DFT results

Hg4O2TeS (Cm, #8) was studied in HSE06 hybrid DFT (remark: doubtful: it includes the strain energy of another functional's geometry), where its mixing energy relative to Hg2OS and Hg2OTe in the Cm structure equals 9.971 meV per atom.